DFT results

rev-vdW-DF2//r²SCAN+rVV10 gives the reaction 1/2 H2(g) → H(surface) on Si(111), with one H on each top Si atom, after adsorbing 3.5 H per nm² (1.15 nm² cell) (remark: r2SCAN+rVV10 missed its lab check on metals; a rebuilt layer, which a real surface needn't reach) a coverage-averaged reaction energy, 0 → this coverage of 0.27 eV and a mean ΔE_rxn from 1.7 nm⁻² up to this coverage of 0.24 eV. HSE06//r²SCAN+rVV10 gives the reaction O(surface) + F2(g) → 2 F(surface) + 1/2 O2(g) on rearranged form of bare monoclinic HfO2(001), after replacing 0.9 O per nm² by 2 F each (1.05 nm² cell) (remark: not checked against measurements; a rebuilt layer, which a real surface needn't reach) a coverage-averaged reaction energy, 0 → this coverage of -5.97 eV.